ωB97M-V/SMD//B3LYP-D4 predicts that the aqueous reaction Si(CH3)3(OSi(OH)3) + H3PO4 → Si(OH)(CH3)3 + Si(OH)3(OP(O)(OH)2) (pure water as a continuum only, non-dissociated solutes at 1 mol/L) (remark: checked against only a few measurements) has a free-energy change ΔG from reactants to products at 25 °C of 13.1 kJ mol⁻¹ and an electronic reaction energy of 12.7 kJ mol⁻¹.

ωB97M-V//ωB97X-D3(BJ) predicts that the gas-phase dissociation Ge(NH2)(dmamp)⁻ (rearranged) → Ge(NH2) + dmamp⁻ (dmamp: 1-dimethylamino-2-methyl-2-propoxo) (remark: not checked against measurements; the ion is at best metastable; a dipole-bound anion wouldn't show in this basis) has an E_diss at 0 K of 1.84 eV.

r2SCAN with semicore states gives a Ga atom (bonded to 5 O at 1.87 to 2.16 Å) in amorphous InGaO_x (In/Ga = 1/1) (no defects, quench #8) (remark: such values missed their lab check; a learned potential made the glass) a ⁷¹Ga quadrupole coupling C_Q (eQV_zz/h) of -17.9 MHz.

rev-vdW-DF2//r2SCAN+rVV10 gives the reaction OH* + EtOH → OEt* + H2O (surface group's replacement) on wurtzite-phase ZnO(0001) ALD starting surface with 5.6 bridging hydroxyls (OH) per nm² (1.08 nm² surface cell) (remark: not checked against measurements; a more strongly bound state lies off this path; the polar slab has an unscreened field) an adsorption energy of the reactant before it reacts (negative values mean binding) of -0.91 eV.

DFT (LDA) gives rock-salt AlN co-doped with 16.7 at.% B and 16.7 at.% Lu (cation basis) (stress-free, Al32B8Lu8N48 SQS supercell, one configuration) (remark: the same calculation in r2SCAN+rVV10 missed its lab check) an E − Ewz of 262.9 meV per formula unit.

DFT-r2SCAN gives a Ga atom (bonded to 4 O; 3.84 Å from the defect) at an O vacancy (charge 0; the missing O was bonded to 3 Ga; nearest metals Ga at 1.5 Å, In at 2.2 Å, Ga at 2.8 Å, Ga at 2.9 Å and Ga at 3.4 Å) in amorphous InGaO_x (In/Ga = 1/2) (remark: such values missed their lab check; a learned potential made the glass) a ⁷¹Ga quadrupole coupling C_Q (eQV_zz/h) of 17.1 MHz and a η (EFG) of 0.69.

HISS predicts that Co_Al in rhombohedral LaAlO3 (space group R-3c, rhombohedral) (net magnetization 2 μB (q = 0), 3 μB (q = -1), metastable geometry for q = 0) (remark: a lower electronic state was found; such barriers missed their lab check, and real ones can be far lower) has a classical thermal barrier for electron capture from the 1D configuration-coordinate model, starting charge state 0 of 1.02 eV, a Marcus electron-capture barrier, q = 0 of 1.08 eV and a Marcus barrier for hole capture in charge state -1 of 0.21 eV.

LAK on r2SCAN geometries gives an In atom (neighbours O at 2.04, 2.06, 2.09 and 2.28 Å; nearest metal Zn at 3.19 Å; 1.94 Å from the defect) at an O vacancy with one H 2.3 Å away (charge 0; as H on metal; the missing O was bonded to 3 In; the metals nearest to the vacant site are In at 1.9 Å, In at 2.1 Å, In at 2.2 Å, In at 2.9 Å and In at 3.3 Å) in amorphous InZnO_x (In/Zn = 5/1) (remark: not checked against measurements; a learned potential made the glass; it may ionize in a larger cell; the isotropic part lacks core polarization; this form is never the stable one in HSE06) an isotropic hyperfine parameter a for In-115 of 1184 MHz, a principal ¹¹⁵In hyperfine coupling constant of least magnitude of 1129 MHz, a ¹¹⁵In hyperfine interaction along the principal axis of second-strongest coupling of 1134 MHz and a principal hyperfine parameter Aii of ¹¹⁵In (largest in magnitude) of 1290 MHz.

DFT-HSE06 gives interstitial H near the interface of Al2O3 on cation-terminated In0.5Ga0.5As(001) (5.1 Å into the amorphous Al2O3 from interface 1, the upper cation-terminated (001) face of In0.5Ga0.5As against Al2O3, bonded to 1 O at charge +1, bonded to 2 Al at charge -1) (remark: one site in one model; one charge is only metastable; includes a wider rearrangement of the stack; this method missed its lab check; includes rebonding) a mass-weighted displacement ΔQ between charge states +1 and -1 of 15.6 amu^½ Å.

HSE06-D3(BJ)//r2SCAN+rVV10 predicts that the reaction PH2* → PH* + H* (decomposition of an adsorbed fragment; the group's H moves to a surface C atom that is two bonds from its site) at two neighbouring top atoms (C-PH2 and bare C) on diamond(111) otherwise covered with H (0.88 nm² supercell) (remark: r2SCAN+rVV10 missed its lab check on barriers) has a reaction barrier of 0.34 eV and an activation barrier for the reverse reaction of 1.19 eV.

HSE06 on r2SCAN geometries gives a Ga atom (bonded to 4 O; 3.52 Å from the defect) at an O vacancy holding one H (charge +1; as H on metal; the missing O was bonded to 3 In; nearest metals In at 2.1 Å, In at 2.3 Å, In at 2.5 Å, Zn at 3.4 Å and In at 3.5 Å) in a-InGaZnO (In:Ga:Zn = 5:1:6) (remark: such values missed their lab check; a learned potential made the glass) a ⁷¹Ga quadrupole coupling C_Q (eQV_zz/h) of 28.0 MHz.

RPBE//rev-vdW-DF2 gives CH3CHOH on Mo(110) with 2.9 preadsorbed (CH3)3CN per nm² (surface cell area 1.75 nm²) (remark: the same calculation in rev-vdW-DF2 missed its lab check on clean surfaces) a formation energy relative to CH4(g), H2O(g) and H2(g) of 3.14 eV.